Computed values

* clean RuAl(110), surface Al atom (bonded to 6 Ru and 4 Al, and to B of the adsorbate; level with the adsorbate-free surface's top heavy atom) beside intact adsorbed BH3, coverage = 1.00/nm2: r²SCAN+rVV10 (remark: partly dissociated, with a bond stretched by over 18%) d_min(Al–Ru) 2.55 Å, maximum Al–Ru bond length 2.60 Å, Al-Al bond length (min) 2.92 Å, largest bond length d(Al–Al) 2.98 Å, Al–B bond length to the adsorbate 2.42 Å